When one adsorbed Zn atom at an A-type step (square, {100}-like step face) on Zn(0001) is calculated with r2SCAN+rVV10, the minimum Zn distance at the step's foot is 2.50 Å, the QTAIM charge at the foot of the step is 0.02 e and the magnitude of the Hirshfeld spin moment at the step's foot is 0.00 μB.